formula & space group & case & theory & remark & result \\
\hline
(0 1 0)-oriented CoWP surface & Pnma & 5.6 Å slab & DFT (LDA) & doubtful: it includes the strain energy of another functional's geometry & surface energy 2.92 J m⁻² \\
CdGeO$_3$ ilmenite & R$\bar{3}$ & substitutional antimony impurity at the cadmium site ($\mathrm{Sb_{Cd}}$), with 25% antimony & DFT-HSE06 & - & computed widest gap in the density of states around E$_F$ 2.402 eV; computed energy of the lowest unoccupied state relative to the highest occupied state 0.000 eV; total spin moment per cell 0.924 μ_B; highest spin moment of any atom 0.152 μ_B \\